Computed values

Compound & Functional & Remark & Result \\
\hline
aqueous half-reaction [TeO2(OH)4]²⁻ + 2 H⁺ + 2 e⁻ ⇌ [TeO2(OH)2]²⁻ + 2 H2O & r2SCAN-D4/SMD//B3LYP-D4 with 12 explicit outer waters & the method's mean absolute error on like measurements is 0.30 V & standard reduction potential vs. SHE 0.82 V \\
ZnF2 adsorbed on Rh(111) & RPBE//rev-vdW-DF2 & the same calculation in rev-vdW-DF2 missed its lab check; some starts fell apart, so it may be short-lived & chemisorption or physisorption energy (negative if bound) -0.68 eV; formation energy, ΔE_form, using solid Zn, HF gas and H2 gas as references -0.52 eV \\